First-principles data

LAK on r²SCAN geometries predicts that an O atom (bonded to 1 In and 2 Ga; 3.20 Å from the defect) at an O vacancy (charge 0; the missing O was bonded to 3 In and 1 Ga; nearest metals Ga at 1.4 Å, In at 1.9 Å, In at 2.2 Å, In at 2.6 Å and Ga at 3.4 Å) in amorphous InGaZnO4 (remark: such values missed their lab check; a learned potential made the glass) has an electric quadrupole coupling constant C_Q of the O-17 nucleus of 2.65 MHz.